We ran PBEsol on HSE06 geometries on an O vacancy (charge 0; 2.2 Å into the amorphous InGaZn4O7 from the interface; nearest its centre are Zn at 1.7 Å, Zn at 1.8 Å and Zn at 1.8 Å) in a stack of amorphous Al2O3 on amorphous InGaZn4O7 (remark: atoms' shifts narrowly missed their lab check; one small model of the interface) and found that its defect-induced O 1s BE shift in the initial-state approximation (one atom, 3.0 Å from the defect center) is 0.21 eV, its defect-induced O 1s BE shift in the initial-state approximation (one atom, 3.1 Å from the defect center) is 0.06 eV, its initial-state contribution to the defect-induced O 1s binding-energy shift ΔEB, averaged over 2 atoms at a distance of 3.2 Å from the defect center is 0.09 eV, its defect-induced O 1s BE shift in the initial-state approximation (one atom, 3.3 Å from the defect center) is 0.02 eV, its defect-induced O 1s XPS binding energy shift in the initial-state approximation, averaged over the 2 atoms forming the lower-valued of 2 sets located 3.4 Å from the center of the defect is -0.01 eV and its initial-state O 1s BE shift due to the defect for the atom with the higher of 2 distinct values 3.4 Å from its center is 0.07 eV. We ran HSE06 (relaxed in HSE06) on interstitial H in amorphous In-Hf oxide (In:Hf = 5:1) (mean over sites, Fermi level at the conduction band minimum, against ½H2) (remark: a learned potential made the glass; not checked against measurements; some of its traps are shallow in r2SCAN, and may ionise in a larger cell) and found that its formation energy at charge -1 is 0.60 eV.